{"formula": "SiH2 on clean C54-TiSi2(001)", "case": "adsorbed without dissociation, 0.64/nm²", "xc": "rev-vdW-DF2", "remark": "the thin slab distorts; the surface is metastable, as it has a lower form", "shortest bond from adsorbate Si to surface Ti [Å]": 2.67}